Computed values

[r2SCAN meta-GGA] alluaudite-type As3Cu4KO12: hole effective mass along [001] = 1.9 m₀, hole effective mass along a* = 17 m₀, effective mass of holes in the b direction = 44 m₀
[r2SCAN meta-GGA] AlBa2O6Te [R-3m]: effective hole mass parallel to the ab plane = 1.6 m₀
[r2SCAN meta-GGA] BiLaO3 [Pnma]: hole effective mass along [001] = 1.1 m₀, mh* (∥ a) = 1.1 m₀, effective mass of holes in the b direction = 2.1 m₀
[r2SCAN meta-GGA] lanthanum gallate [P4/mbm]: effective hole mass parallel to the ab plane = 1.1 m₀, hole effective mass along [001] = 1.4 m₀
[r2SCAN meta-GGA] PaMo6S8 [R-3]: effective hole mass parallel to the ab plane = 3.0 m₀, hole effective mass along [001] = 3.0 m₀
[r2SCAN+U+rVV10] Br6SrTiTl [Cc]: hole mass mh at 9 degrees from [10−1] = 4.8 m₀, hole mass mh at 18 degrees from [101] = 19 m₀, effective mass of holes in the b direction = 31 m₀
[r2SCAN+U] Li2Mg3MnO6 [C2/m]: hole mass mh at 3 degrees from [101] = 1.1 m₀, hole mass mh at 2 degrees from [10−1] = 5.9 m₀
[r2SCAN+rVV10] C7H5ClN4O [P21/c]: effective mass of holes in the b direction = 7.2 m₀, hole mass mh at 26 degrees from [101] = 19 m₀